| crystal | space group | method | remark | net magnetic moment [μB/atom] |
|---|---|---|---|---|
| monoclinic La3Cu2 | C2/m | DFT (r2SCAN) | the magnetic order is undecided | 0.00 |
| La3Pt4Zn4 | Immm | DFT (r2SCAN) | - | 0.00 |